According to r²SCAN, Sc8CTe3Se3 (R-3m) has a Vzz(C) of 0.05 ×10²¹ V/m², a ηQ(C) of 0.00, a Vzz(Te) of 7.73 ×10²¹ V/m², a ηQ(Te) of 0.06, a Vzz(Se) of 3.64 ×10²¹ V/m² and a ηQ(Se) of 0.63.
At the r²SCAN level, tetragonal In₃ZnAu₄Sr₂ (P4̄m2, no. 115) shows a calculated band gap with SOC of 0.00 eV.
At the r²SCAN level, trigonal Cu₃Zr₂Mg (P3̄m1, no. 164) shows a density of states at the Fermi energy of 0.53 per eV per atom.
According to r2SCAN+rVV10, the 237Np nuclear gamma resonance (NGR) spectrum of rhombohedral NpAc₃Rb₄Te₈ (R3̄m, no. 166) has a δ(Np) relative to NpAl₂ of 27 mm/s.
At the HSE06 level, monoclinic C₈H₁₃NO₃S (P2₁, no. 4) shows a calculated smallest valence-to-conduction band separation at the same k-point of 5.25 eV and a calculated band gap with SOC of 5.22 eV.
At the r2SCAN+rVV10 level, monoclinic C₂H₄AgN₅O₅ (Cc, no. 9) shows a mh* along [101] of 23 m0, a hole band mass in a direction inclined at 27° to [001] of 26 m0 and a mh* (∥ b) of 49 m0.
According to r2SCAN+rVV10, SeF (P1) has a CBM effective mass of 0.46 m0.
According to r²SCAN, cubic KSbF₆ (Ia3̄, no. 206) has a mean Bader basin volume V_Bader of K of 20.8 Å3, a mean Bader basin volume V_Bader of Sb of 8.1 Å3 and a mean Bader basin volume V_Bader of F of 16.6 Å3.
At the r²SCAN level, tetragonal Al₇AgBa₂ (P4̄m2, no. 115) shows an Ag–Al nearest-neighbor distance of 2.70 angstrom, a smallest aluminum–aluminum separation d_min of 2.70 angstrom and a Ba–Al nearest-neighbor distance of 3.48 angstrom.
According to r²SCAN, YCu3P2 (C2/m) has a mean Bader basin volume V_Bader of Y of 15.1 Å3, a mean Bader basin volume V_Bader of Cu of 12.5 Å3 and a mean Bader basin volume V_Bader of P of 20.5 Å3.
At the r2SCAN+rVV10 level, FrKTe4 (P4/mmm) shows an Im ε_inter at ħω = 0.5 eV of 20, an Im ε_inter at ħω = 0.75 eV of 3.9, an Im ε_inter at ħω = 1 eV of 1.5, an Im ε_inter at ħω = 1.25 eV of 0.76, an Im ε_inter at ħω = 1.5 eV of 0.46 and an Im ε_inter at ħω = 2 eV of 0.23.
According to r2SCAN+rVV10, orthorhombic Bi₂ZnSr₂ (Pbcm, no. 57) has a density of states effective mass for electrons of 1.8 m0, a conduction-band effective DOS at 300 K of 6.3e+19 per cm³, an energy of the next conduction band above the lowest one of 0.00 eV, an effective mass of holes of 0.16 m0, a hole density-of-states effective mass of 0.23 m0 and a hole effective density of states (Nv) at 300 K of 2.7e+18 per cm³.
According to r2SCAN shifted to the HSE06 gap, trigonal Pa₂CaBa₃O₉ (P3̄m1, no. 164) has a zero-frequency electronic refractive index of 1.92, an ε∞ of 3.70, a refractive index at a wavelength of 589 nm of 1.95, a birefringence Δn at long wavelengths of 0.013, a 589 nm birefringence of 0.014 and an Abbe number of 43.
At the r²SCAN level, spinel Rh₄FeCuS₈ shows a Vzz(Cu) of -0.114 ×10²¹ V/m², a ηQ(Cu) of 0.00, a magnitude of the Cu quadrupole coupling constant of 0.607 MHz, a highest pure quadrupole resonance frequency of copper of 0.303 MHz, a Vzz(Fe) of -0.112 ×10²¹ V/m² and a ηQ(Fe) of 0.00.
According to r²SCAN, orthorhombic Au₂Ag₃Cu₂ (Cmmm, no. 65) has an Im ε_inter at ħω = 0.5 eV of 79, an Im ε_inter at ħω = 0.75 eV of 42, an Im ε_inter at ħω = 1 eV of 26, an Im ε_inter at ħω = 1.25 eV of 14, an Im ε_inter at ħω = 1.5 eV of 7.7 and an Im ε_inter at ħω = 2 eV of 5.9.
At the r²SCAN level, rhombohedral InO₃H₃ (R3̄, no. 148) shows an effective mass of holes in the a–b plane of 2.5 m0 and a c-axis hole effective mass of 2.5 m0.
At the r²SCAN level, SiO2 (Ibam) shows a mass per unit volume of 2.57 g/cm^3. Experiment gives SiO2 (hexagonal) a density of 2650 kg/m³ (298 K).
At the r²SCAN level, monoclinic ZnCuRh₂ (Cm, no. 8) shows an average QTAIM charge of Rh of -0.28 e, an average QTAIM charge of Cu of 0.13 e and an average QTAIM charge of Zn of 0.42 e.
According to r²SCAN, hexagonal Ni₁₂Dy₂P₇ (P6̄, no. 174) has a real part of the dielectric function at 633 nm of -0.06 and an imaginary part of the dielectric constant at a wavelength of 633 nm of 15.
According to r2SCAN+rVV10, rhombohedral La₂SI₂ (R3̄m, no. 166) has an average QTAIM charge of La of 1.53 e, an average QTAIM charge of S of -1.67 e and an average QTAIM charge of I of -0.70 e.
According to r²SCAN, tetragonal Al₃ZnPt₄Y₂ (P4̄m2, no. 115) has a Vzz(Y) of 5.26 ×10²¹ V/m², a ηQ(Y) of 0.08, a Vzz(Zn) of -1.76 ×10²¹ V/m², a ηQ(Zn) of 0.00, a magnitude of the Zn quadrupole coupling constant of 5.18 MHz and a highest pure quadrupole resonance frequency of zinc of 1.55 MHz.
According to r²SCAN, tetragonal Pd₆FeZr (P4/mmm, no. 123) has an average QTAIM charge of Zr of 1.81 e, an average QTAIM charge of Fe of 0.83 e and an average QTAIM charge of Pd of -0.44 e.
According to r²SCAN, tetragonal W₄Nb₄Ta (I4/mmm, no. 139) (remark: metallic, and in good metals electrons carry most of the heat) has a Pugh ratio (K/G) of 3.28, a longitudinal sound velocity vL of 4.83 km s⁻¹, a sound velocity vT (shear mode) of 2.25 km s⁻¹, an average sound velocity of 2.53 km s⁻¹, a T_Debye of 294 K and a κL,min of 0.79 W/mK.
According to r²SCAN, hexagonal In₃Cu₂RhLa₃ (P6̄2m, no. 189) has a L* of 78, a CIELAB a* (+ red, − green) of 1, a yellowness (b*) of 0.00 and a CIELAB chroma C* of 1.
According to r²SCAN, tetragonal In₄AuNi (P4/mmm, no. 123) has a rigidity modulus of 33.3 GPa, a modulus of elasticity in tension of 88.2 GPa, a Poisson's ratio ν of 0.33, a mass per unit volume of 9.22 g/cm^3, a bulk modulus −V(∂P/∂V) of 84.6 GPa and an elastic anisotropy (universal index) of 0.03.
At the HSE06 level, monoclinic CdAgBaCl₆ (C2, no. 5) shows a largest sphere-integrated Ag moment magnitude of 0.43 μ_B and a largest sphere-integrated Cl moment magnitude of 0.12 μ_B.
At the r²SCAN level, cubic PtSbP (P2₁3, no. 198) shows a calculated spin-orbit-corrected direct band-gap energy of 0.95 eV.
According to r²SCAN, rhombohedral ZnCu₈Sc₃ (R3m, no. 160) has a Sc 3d partial density of states at the Fermi level per eV per Sc atom of 1.11, a Cu 3d partial density of states at the Fermi level per eV per Cu atom of 0.16 and a Zn 3d partial density of states at the Fermi level per eV per Zn atom of 0.006.
At the r2SCAN+rVV10 level, monoclinic Ti₅S₈ (Pm, no. 6) shows a Ti 3d partial density of states at the Fermi level per eV per Ti atom of 0.97 and a S 3p partial density of states at the Fermi level per eV per S atom of 0.11.
At the r2SCAN+rVV10 level, monoclinic SnCaKCl₅ (C2/c, no. 15) shows an average QTAIM charge of K of 0.88 e, an average QTAIM charge of Ca of 1.60 e, an average QTAIM charge of Sn of 1.31 e and an average QTAIM charge of Cl of -0.76 e.
At the r²SCAN level, monoclinic IrMn₃Nb₂ (C2/m, no. 12) shows a size of the spin moment per manganese atom with spin-orbit interaction included of 3.06 μ_B.
According to r2SCAN+U, monoclinic FeMg₃Si₂O₈ (P2₁/c, no. 14) has a band gap pressure coefficient of -2.0 meV/GPa, a calculated band gap volume deformation potential of 0.26 eV, a calculated aV (lowest direct gap) of 0.25 eV, a d ln M/d ln V of 0.00 and a bulk modulus −V(∂P/∂V) of 132 GPa. As measured, Mg1.50Fe0.50SiO4 (alloy, wadsleyite, Imma) has a bulk modulus of 173 GPa (298 K).